First-principles data

r2SCAN+rVV10 predicts that a shorted metal-ferroelectric-metal structure of Pca2_1 Hf0.5Zr0.5O2(001) with Mo(110) as top and bottom electrodes (8 cation planes, ordered alloy, bcc Mo strained to fit the film, single-domain abrupt model, P vs cubic fluorite, P↑ (bottom to top), one added H atom between cation planes 3 and 4 from the bottom, one per 79 Å², zero net charge, planes counted from the interface that P points away from) (remark: not checked against measurements) has a local band energy relative to E_F in cation plane 7, with the defect minus without of -0.08 eV and a local band energy relative to E_F in cation plane 8, with the defect minus without of -0.01 eV.